Computed values

AgGaSeTe (Cc, no. 9), biaxially strained by +1.2% in the (001) plane by PW91 => calculated smallest valence-to-conduction band gap at the same k-point 0.253 eV
CeOS (F-43m, no. 216) by CHGNet 0.3.0 (machine-learned potential) (remark: doubtful: the cell is unstable against strain in DFT) => C11 152.6 GPa, C12 71.98 GPa, C44 -323.6 GPa